Computed values

Compound, Space group, Theory, Remark, E_f [eV per atom], experiment
orthorhombic antimony trifluoride (SbF3), Cmcm, MS2, -, -2.12, "SbF3 (orthorhombic, Ama2): formation enthalpy -915.5 kJ/mol, or -2.372 eV/atom (298 K)"
hexagonal SrHOI, P63mc, r²SCAN+D3(BJ), -, -2.14, -
tetragonal KNaHgTe2 (potassium sodium mercury telluride), I-4m2, WC, -, -0.74, -
SrPtAs, I41md, r2SCAN, -, -1.17, -
AgAlSiSe4, I-4, PET-OMAD-S (machine-learned potential), -, -0.51, -
hexagonal LiBa2AgSb2 (lithium barium silver antimonide), P-6m2, r2SCAN, -, -1.04, -
tetragonal Ca2MgF6 (calcium magnesium fluoride), I4/mmm, WC, -, -3.80, -
cubic calcium hexafluorosilicate (CaSiF6), Fm-3m, PBEsol, -, -3.53, "CaSiF6 (tetragonal): formation enthalpy -2824 kJ/mol, or -3.659 eV/atom (298.15 K)"
MoTaAlC, P63mc, r²SCAN+SOC, -, -0.40, -
trigonal TiMo3S5Se3, P3m1, optB86b-vdW, doubtful: it includes the strain energy of another functional's geometry, -0.81, -
cubic PdMgSn intermetallic, F-43m, r²SCAN+D3(BJ)-ATM, -, -0.56, -
tetragonal CaMgSe2 (calcium magnesium selenide), P4/mmm, MS2, doubtful: it includes the strain energy of another functional's geometry, -1.68, -
Ga3Al2N4P, R3m, r2SCAN, -, -0.79, -
tetragonal YRhBC, P4/nmm, r²SCAN+SOC, -, -0.67, -
Pb3SnS4, C2/m, GAM, -, -0.41, -
tetragonal ZrRuIr6 intermetallic, P4/mmm, PBEsol, -, -0.32, -
monoclinic Ba2Pd2Si3Ge3, C2, BLYP, -, -0.43, -
VTa2B2, P4/mbm, HSE06, -, -0.90, -
Cd2Pb2P3Sb, C2, HSE06, -, 0.05, -
tetragonal Nb2Ru intermetallic, I4/mcm, MACE-MPA-0 (machine-learned potential), -, -0.10, -
Ga4PN2Sb, P-4m2, PBEsol, -, -0.07, -
monoclinic MgGeSb2O8, C2/m, MACE-MPA-0+D3(BJ) (machine-learned potential), -, -1.71, -
trigonal In3GaAl2As6 (indium gallium aluminum arsenide), P3m1, r2SCAN, -, -0.44, -
cubic Sr4Au4BiSb3 (strontium gold bismuth antimonide), P-43m, SevenNet-0 (machine-learned potential), -, -0.78, -
cubic In4Pd4BiSb3 (indium palladium bismuth antimonide), P-43m, AM05, -, -0.36, -
monoclinic K2HgBr2Cl2, C2/m, r²SCAN+D3(BJ)-ATM, doubtful: it includes the strain energy of another functional's geometry, -1.59, -
trigonal Zr2SnS6 (zirconium tin sulfide), P-3m1, LDA, doubtful: it includes the strain energy of another functional's geometry, -1.30, -
Ti4NiGaC2, P-6m2, PBEsol, -, -0.69, -
orthorhombic Sn2GeSiO8, Cmm2, r2SCAN, -, -2.03, -
orthorhombic ZnRuGa intermetallic, Cmcm, PBEsol, -, -0.16, -
tetragonal Mg4RhCd intermetallic, P4/mmm, PET-OMAD-S (machine-learned potential), doubtful: it relaxed to a cell whose proportions differ from the given one's by over 8%, -0.22, -
AgAlO2, P63/mmc, RPA@r²SCAN, -, -2.22, -